Calculated properties

DFT (PBEsol) predicts that ordered Cd<sub>0.75</sub>Zn<sub>0.25</sub>S (No. 6) (ε<sub>biax</sub> = +1% in the (001) plane) has a calculated smallest direct gap of 1.121 eV.

HSE06@PBE gives rock-salt NaF (No. 225) a calculated smallest direct gap of 8.512 eV. Experiment gives it a band gap of 11.5 eV (approximate value).

DFT (PBE) predicts that ZnSnO2 (P4mm) has a calculated smallest direct gap of 1.608 eV.

rev-vdW-DF2 gives wurtzite GaAs (-2.25% strain applied along the [11-20] axis) a calculated smallest direct gap of 0.184 eV. When unstrained GaAs (zincblende, F-43m) is measured, the band gap is 1.4 eV.

HSE06@PBE gives ordered ZnSe<sub>0.5</sub>Te<sub>0.5</sub> (No. 160) (ε<sub>biax</sub> = +0.5% in the (0001) plane) a calculated smallest direct gap of 1.410 eV. Experiment gives unstrained ZnSe0.5Te0.5 (alloy, F-43m) a band gap of 2.3 eV.

HSE06@PBE gives CuAu-ordered GaAlN2 (P-4m2) a calculated smallest direct gap of 4.176 eV.

DFT (PBE) gives ordered In<sub>0.5</sub>Al<sub>0.5</sub>Sb (No. 160) (at a pressure of 8 GPa) a calculated smallest direct gap of 1.030 eV.

HSE06@PBE gives Li<sub>2</sub>Cs<sub>2</sub>SiO<sub>4</sub> (No. 2) (ε<sub>biax</sub> = -2.4% in the (100) plane) a calculated smallest direct gap of 5.792 eV.